DFT results

Calculations on Sr8Cu15InO16 (C2/m) with hybrid DFT (HSE06) yield a net magnetic moment of 0.00 μB per atom.
Calculations on Y16Hf15ZrO56 (R-3m, rhombohedral) with DFT (r2SCAN) yield a net magnetic moment of 0.00 μB per atom.
Calculations on NdZrIr (Pnma, orthorhombic) with DFT (r2SCAN) (remark: 4f moments left out) yield a net magnetic moment of 0.00 μB per atom.
Calculations on LaMgIn5 (P4/mmm, tetragonal) with DFT (r2SCAN) yield a net magnetic moment of 0.00 μB per atom.
Calculations on CaPt5Si12 (C2/m, monoclinic) with DFT (r2SCAN) yield a net magnetic moment of 0.00 μB per atom.
With r²SCAN+rVV10, we obtain for Zr2NiAs2 (P63/mmc) a net magnetic moment of 0.00 μB per atom.
With r²SCAN+U, we obtain for Cu8CoAl15O32 (C2/m, monoclinic) a net magnetic moment of 0.00 μB per atom.
With r²SCAN+rVV10, we obtain for Sc5Se7 (P-1, triclinic) a net magnetic moment of 0.00 μB per atom.